DFT results

## orthorhombic In₂GaN₃ (No. 20), neutral Ga monovacancy, 24-atom cell, from the pure elements
WC results
remark: doubtful: it includes the strain energy of another functional's geometry
defect formation enthalpy ΔHf: 7.64 eV

## monoclinic Bi₂YInO₆ (No. 7)
PBEsol results
enthalpy of formation: -1.96 eV/atom

## tetragonal TaWMo₂ (No. 123), neutral antisite Ta on the W sublattice, 32-atom cell, from the pure elements
PET-MAD-S 1.6 (machine-learned potential) results
defect formation enthalpy ΔHf: -0.45 eV

## orthorhombic TlCdSb(010) surface (No. 62), 9.9 Å film
SevenNet-0 (machine-learned potential) results
specific surface energy: 0.20 J m⁻²

## tetragonal La₂NbIr₄Ge₃ (No. 115)
r2SCAN+SOC results
DOS within ~0.4 eV of EF: 0.570 states/eV per atom

## rhombohedral MgSnP (No. 166)
PBEsol results
computed energy gap: 0.00 eV

## monoclinic TiSn₄S₉Se (No. 8), two-dimensional (2D) nanosheet, 2 layers
r2SCAN+rVV10 results
conduction band minimum below the vacuum level: 5.86 eV

## HfPt₂Cu, (100) surface slab, about 8 Å thick ({110} on the underlying tetragonal axes), with Li for the outermost Cu
HSE06 results
work function Φ: 4.20 eV

## Co₂Pt, (001) surface slab, about 11 Å thick, with Rh for the outermost Co
PBEsol+SOC results
remark: doubtful
DOS within ~0.2 eV of EF: 1.418 states/eV per atom

## monoclinic Li₆Ce₂Bi₃As (No. 8)
r2SCAN results
net spin moment: 0.17 μB per atom

## rhombohedral FeCo₄(0001) surface (No. 166), 4.0 Å film
PBEsol+DMFT results
largest screened d-shell local moment in the paramagnetic phase: 2.554 μB
largest instantaneous d-shell magnetic moment: 2.754 μB

## orthorhombic BaScAuTe₃ (No. 63)
PBEsol results
enthalpy of formation: -1.13 eV/atom